Task: estimate the PBEsol at r2SCAN's lattice result for the fluorine-fluorine pair (F_i–F_i) in diamond cubic Si (space group Fd-3m) (0 charge state, C_2h symmetry) (remark: further local modes may be missing).
Answer: length of the F-Si bond (the defect's 2nd shortest) calculated with one k-point in a cell of 64 lattice sites 1.786 Å and smallest bond length r(F–Si) at the defect centre (64-site cell, one-point Brillouin-zone sampling) 1.786 Å

Task: estimate the r2SCAN result for the hafnium-fluorine pair (Hf_Si–F_O) in low quartz (SiO2) (charge state +1, C1 symmetry) (remark: further local modes may be missing).
Answer: F–Si bond length at the defect 1.579 Å and net spin magnetic moment 0 μB